According to a mean-field microkinetic model on rev-vdW-DF2 (worse than guessing on published processes), the Co(tmeda)Cl2/purge/SiH2I2/purge thermal ALD process for CoSi2 on CoSi2(111) (Si termination) (doses: 10 Pa for 2 s then 100 Pa for 10 s, with 5 s purges, tmeda: tetramethylethylenediamine) (remark: this model missed its lab check; growth from the precursor alone may be false; the precursor already loosens a ligand as it lands; the model has no sink for the precursor's carbon, so any that stays limits growth; some by-products' volatility is assumed; saturation is unsure, as dense layers rebuild the surface; self-limited growth, off the film's composition) has a net Co growth per cycle (400 °C) of 0.74 atoms/nm² and a net Si growth per cycle (400 °C) of 0.18 atoms/nm².

According to a mean-field microkinetic model on r2SCAN+rVV10//rev-vdW-DF2 (worse than guessing on published processes), CoSi-on-CoSi(100) thermal ALD (Co/Si-terminated starting surface, CoCl2 pulse, then SiCl4 pulse, then H2 pulse) (doses: 10 Pa for 2 s then 100 Pa for 10 s then 100 Pa for 10 s, with 5 s purges) (remark: this model missed its lab check; growth from the precursor alone may be false; some by-products' volatility is assumed; the slab's lower magnetic state isn't used; no growth of CoSi; that may be false, as this functional puts deposition too far uphill; not yet steady) has a net Co growth per cycle (200 °C) of 0.0064 atoms/nm² and a net Si growth per cycle (200 °C) of -0.022 atoms/nm².